Within r2SCAN+rVV10, trigonal Gd2PoS2 (No. 164) is found to have an effective mass of electrons in the (001) plane of 0.94 mₑ and a m_e* along c of 1.2 mₑ.
Within r²SCAN, orthorhombic Ca2CuO3 (No. 71) is found to have an electron effective mass along b of 0.78 mₑ, a m_e* along c of 2.4 mₑ and an electron effective mass along [100] of 22 mₑ.